Simulation summary

Formula	Symmetry	System	Theory	Result
ZrPt$_6$Ag	P4/mmm	(001) biaxial strain, ε = -1.2%	vdW-DF	density of states within about 0.2 eV of the Fermi level 0.829 states/eV per atom
Zn$_2$InP$_2$	I4/mmm	-	r2SCAN meta-GGA	density 5.178 g/cm³; mean distance to the nearest neighbour 2.607 Å; lattice constant a 3.808 Å; lattice constant c 13.60 Å; mean distance from the P site to its 4 nearest neighbours 2.438 Å
Bi$_2$Si$_3$O$_9$	P6$_3$/m	+2.4% [1$\bar{1}$00] uniaxial strain, lateral dimensions fixed	M11	calculated band gap 10.70 eV
RbLiCuAs	P2$_1$/m	+3% biaxial (001) strain at constant perpendicular cell length	GLLB-SC	hole mass (harmonic mean over directions) 1.412 m_e
MnFe$_4$Pt$_3$Co$_4$	Pmmm	-	rMS-RPBEl	density of states within about 0.4 eV of the Fermi level 0.745 states/eV per atom; spin polarisation near the Fermi level -46.60 %; largest spin moment on one atom 3.665 μB
LiCoSi$_2$O$_6$	R3	-	CHGNet 0.3.0 (machine-learned potential)	shear modulus (Hill average) 98.55 GPa; Young's modulus (Hill average) 253.3 GPa; elastic constant C11 337.8 GPa; elastic constant C12 135.8 GPa; elastic constant C13 122.8 GPa; elastic constant C33 331.0 GPa
Ta$_2$MoSe$_4$Te$_2$	P3m1	(0001) biaxial strain, ε = +1.5%	r²SCAN+rVV10	density of states within about 0.2 eV of the Fermi level 0.656 states/eV per atom; energy relative to the unstrained cell 6.448 meV/atom; mean in-plane stress, positive in tension 2.748 GPa
Na$_2$ZnSnSe$_4$	I$\bar{4}$2m	at a pressure of 2 GPa	WC	mean electron mass 0.41 m_e